DFT results

α-NiS (P6_3/mmc, no. 194)
functional: HSE06 hybrid DFT
remark: in its own antiferromagnetic order
net magnetic moment: 0.0 μB per atom

rutile MnF2
functional: r²SCAN+U
remark: in its own antiferromagnetic order
net magnetic moment: 0.0 μB per atom

Heusler Ru2MnGa
functional: LAK
remark: in its own antiferromagnetic order
net magnetic moment: 0.0 μB per atom

Eu (Im-3m)
functional: HSE06 hybrid DFT
remark: in its own antiferromagnetic order
net magnetic moment: 0.0 μB per atom

CuF (F-43m)
functional: rev-vdW-DF2
net magnetic moment: 0.0 μB per atom

filled skutterudite CeOs4P12
functional: RPBE
net magnetic moment: 0.0 μB per atom

BaMnF4 (Cmc2_1, no. 36)
functional: DFT-LDA
remark: in its own antiferromagnetic order
net magnetic moment: 0.0 μB per atom

C15 ScCo2
functional: r²SCAN+D4
net magnetic moment: 0.7 μB per atom

Mo5Ge3 (P6_3/mcm, no. 193)
functional: r2SCAN meta-GGA
net magnetic moment: 0.1 μB per atom

Ce7Ni3 (P6_3mc, no. 186)
functional: r2SCAN meta-GGA
remark: in its own antiferromagnetic order
net magnetic moment: 0.0 μB per atom

TaCl3 (C2/m)
functional: r²SCAN-L
net magnetic moment: 0.0 μB per atom

K3Cr2P3S12 (P21/c)
functional: revPBE+D3
remark: it relaxed far from the starting structure; in its own antiferromagnetic order
net magnetic moment: 0.0 μB per atom

GdRh (Pm-3m)
functional: HSE06+D3
net magnetic moment: 3.5 μB per atom
expt.: GdRh (phase not stated): saturation moment per atom 3.3 μB (4.2 K)

zircon-type YbPO4
functional: AM05
net magnetic moment: 0.2 μB per atom

PbFeO(BO3) (Pnma, no. 62)
functional: rVV10
remark: in its own antiferromagnetic order
net magnetic moment: 0.0 μB per atom

RuO2 (Pa-3, no. 205)
functional: LAK
remark: in its own antiferromagnetic order
net magnetic moment: 0.0 μB per atom